LaNi2Si2 (I4/mmm) | DFT (r2SCAN) | density: 6.37 g/cm^3 | ΔE vs. competing phases: -9 meV atom⁻¹ | atomization energy per atom: 5.29 eV/atom | electronic DOS g(EF): 0.71 per eV per atom